Within DFT (LDA), Al_Zn in As1 Ni1 Zn1 (F-43m) (substituted fraction x = 1/8) is found to have an average DOS within approximately ±0.4 eV of the Fermi level of 0.382 states/eV per atom. Within DFT-PBEsol, a neutral Hg vacancy (site 1 of 4) in BeHg2Te3 (P3m1) (36-atom cell) is found to have a calculated E_LUMO − E_HOMO of 0.000 eV. Within HISS, Ag5 Na7 O16 Sb4 (P2) is found to have a calculated band gap of 2.71 eV. Within HISS, Hf7Ta (Im-3m) (remark: doubtful: the cell is unstable against strain in DFT) is found to have an elastic tensor component C11 of 27.60 GPa, an elastic tensor component C12 of 143.9 GPa and an elastic tensor component C44 of 65.15 GPa. ZrTiTe4 (P2/m) was studied in DFT (LDA), where its average DOS within approximately ±0.4 eV of the Fermi level equals 0.468 states/eV per atom. The (0001) surface of Co2 Si3 (P-3m1) (4.6 Å thin film) was studied in PBEsol+SOC (remark: doubtful: a missing or small moment may come from starting with too little spin, or none), where its vacuum work function equals 4.74 eV. Bi1 Cs1 Sr1 (P4/nmm) was studied in DFT-PBEsol, where its calculated band gap equals 0.82 eV. Within DFT-HSE06, Te substituting for I (next to 5 Na and 1 Tl) in Na3TlI4 (Cmmm) (12.5% Te) is found to have a calculated widest gap in the density of states around EF of 2.298 eV, a calculated E_LUMO − E_HOMO of 0.797 eV, a total magnetization of the cell of 1 μ_B and a maximum local spin moment of 0.420 μ_B. Within DFT-r2SCAN, the (11-20) surface of Ag1 La3 Pd2 (R-3c) (3.8 Å thin film) is found to have a mean nearest-neighbour distance of 2.838 Å and a minimum distance between any two atoms of 2.804 Å. The (10-10) surface of Au1 Co1 O2 (R-3m) (8.3 Å thin film) was studied in DFT-PBEsol, where its calculated band gap equals 0.00 eV. Pt3 Rh2 V3 (Pm) was studied in DFT-r2SCAN, where its mean bond length at the Rh site for 12-fold coordination equals 2.698 Å and its mean bond length at the Pt site for 12-fold coordination equals 2.712 Å. Te_In× (site 2 of 7) in Ga1 In7 Se5 Te3 (P3m1) (48 atoms per supercell, pure elements as reference) was studied in MS1 (remark: doubtful: it includes the strain energy of another functional's geometry), where its defect formation energy equals 2.03 eV. Al substituting for Hf in HfSi2 (C2/c) (1 in 10) was studied in DFT-PBEsol, where its substitution energy E_sub equals 3.57 eV. Within mTASK, V_Ti× in magnesium titanate (P-1) (calculated in a cell of 30 atoms) is found to have a total magnetization of the cell of 4 μ_B and a maximum local spin moment of 1.228 μ_B. Within r2SCAN+rVV10, the (100) surface of Ni2 P2 Sc1 (I4/mmm) (3.7 Å thin film) is found to have an average DOS within approximately ±0.2 eV of the Fermi level of 0.799 states/eV per atom. Li_Pd (next to 3 In and 9 Pd) in Cu1 In1 Pd2 (P3m1) (25% Li doping) was studied in DFT-r2SCAN, where its average DOS within approximately ±0.4 eV of the Fermi level equals 0.433 states/eV per atom. Within DFT-HSE06, the (100) surface of Ba4 Bi2 S1 (C2/m) (12.3 Å thin film) is found to have a calculated band gap of 0.54 eV. Ba1 Co1 La2 (R3m) was studied in DFT-PBEsol, where its lattice parameter along the a axis equals 4.057 Å, its c lattice constant equals 29.14 Å, its density ρ equals 5.687 g/cm^3, its mean nearest-neighbour distance equals 3.065 Å and its minimum distance between any two atoms equals 2.727 Å. Within DFT-HSE06, Cu2B2S2TeSe (C2) is found to have a density ρ of 5.249 g/cm^3, a mean nearest-neighbour distance of 2.107 Å, a lattice parameter along the a axis of 10.78 Å, a b-axis lattice constant of 5.130 Å, a c lattice constant of 5.479 Å and a lattice angle β of the conventional cell of 118.9 deg. V_W× (site 1 of 2) in Mo1 Nb1 S8 W2 (Pmm2) (24 atoms per supercell, pure elements as reference) was studied in HSE06+D3(BJ) (remark: doubtful: it includes the strain energy of another functional's geometry), where its defect formation energy equals 7.40 eV. Ag4 Ge1 Hg2 S6 Si1 Te2 (Pm) was studied in OFR2, where its calculated band gap equals 0.16 eV. The (101) surface of Mg4 Pt5 Y1 (P4/mmm) (9.8 Å thin film) was studied in DFT-r2SCAN, where its average DOS within approximately ±0.2 eV of the Fermi level equals 0.322 states/eV per atom. V_P× in P1 Rb1 S3 (Immm) (40 atoms per supercell, pure elements as reference) was studied in DFT-HSE06, where its defect formation energy equals 2.23 eV. Within HSE06+D3, a 2D form of CuC₄NH₃I (P-1) (1 monolayer) is found to have an IP of 5.03 eV.